According to r2SCAN meta-GGA, Bi2O2Te in I4/mmm (-1.6% biaxial strain in the (110) plane) has an εzz (z normal to the (110) plane) of 0.980 %.
According to GGA-PBEsol, tetragonal Ba1 Ca1 Cu1 in P4/nmm has a mean density of states in a window of roughly ±0.2 eV centred on EF of 0.976 states/eV per atom, a Voigt–Reuss–Hill shear modulus of 10.42 GPa, a VRH-averaged elastic modulus E of 26.88 GPa, an elastic stiffness c11 of 44.26 GPa, an elastic stiffness c12 of 12.39 GPa and an elastic stiffness c13 of 13.51 GPa.
According to GGA-PBEsol, orthorhombic Cu1 Sb2 Zn1 in Amm2 has a VRH Poisson's ratio of 0.304, a speed of sound (longitudinal, polycrystalline) of 3.462 km s⁻¹, an aggregate shear-wave velocity VS of 1.836 km s⁻¹ and an elastic Debye temperature θD of 220.5 K.
According to SevenNet-0 (machine-learned potential), rhombohedral Au1 Br1 Cs2 in R3̄m has an elastic stiffness c44 of 4.88 GPa, a VRH Poisson's ratio of 0.395, a speed of sound (longitudinal, polycrystalline) of 1.641 km s⁻¹, an aggregate shear-wave velocity VS of 0.684 km s⁻¹ and an elastic Debye temperature θD of 61.96 K.